First-principles data

Crystal; Symmetry; Case; Method; Remark; Surface energy [J/m²]; expt.
NiSc (110); Pm-3m; 8.8 Å film; DFT-LDA; -; 1.5; -
NbVSi; Pnma; (001) surface, 15.7 Å film; DFT (PBEsol); -; 3.0; -
HfNW (11-20); P3m1; 7.8 Å film; r2SCAN meta-GGA; -; 2.5; -
PdSiTi (110); Pnma; 9.7 Å film; DFT (PBEsol); -; 2.4; -
CuPd₄ (110); I4/mmm; 7.7 Å film; BEEF-vdW; doubtful: it includes the strain energy of another functional's geometry; 1.5; -
FrNa₂P (100); Pmmn; 7.4 Å film; DFT (PBEsol); -; 0.4; -
hcp Sn (0001); P6₃/mmc; 5.3 Å film; HSE12; doubtful: it includes the strain energy of another functional's geometry; 0.3; Sn (I41/amd): mean surface energy = 0.685 J/m² (solid-vapour, at the melting point)
Ge₂Mn₂Yb (100); I4/mmm; 7.8 Å film; optB86b-vdW; doubtful: it includes the strain energy of another functional's geometry; 1.7; -
Au₃Cu (11-20); R-3m; 4.3 Å film; DFT (PBEsol); -; 1.4; -
ordered TaW₀.₅Mo₀.₅C₂ (11-20); P3m1; 5.9 Å film; HSE06 hybrid DFT; doubtful: it includes the strain energy of another functional's geometry; 3.3; -
AsCu₂NiS₄ (100); I-42m; 5.2 Å film; HSE06 hybrid DFT; doubtful: it includes the strain energy of another functional's geometry; 0.3; -
Se₂TeZn₃ (010); Cc; 18.4 Å film; HSE12; doubtful: it includes the strain energy of another functional's geometry; 0.3; -
ordered In₀.₂₅Al₀.₇₅As₀.₇₅Sb₀.₂₅ (11-20); P3m1; 8.3 Å film; GAM; doubtful: it includes the strain energy of another functional's geometry; 0.4; -
CrGdO₄ zircon (110); -; 5.1 Å film; DFT (PBEsol); -; 0.7; -
Al₆Ni₅Ru (010); Cmmm; 18.4 Å film; OFR2; doubtful: it includes the strain energy of another functional's geometry; 1.8; -
RuTa₅W₄ (110); P4/mmm; 6.8 Å film; DFT (PBEsol); -; 3.2; -